Calculated properties

Calculations on MgZnO$_2$ in P3m1 (+3% [11$\bar{2}$0] uniaxial strain) with rigid-ion Morse (force field) yield an average volume per atom of 11.9 A^3/atom.
With BEEF-vdW, we obtain for Ta6PdPt in Pm-3 (-0.8% uniaxial strain along [111]) an average volume per atom of 17.6 A^3/atom.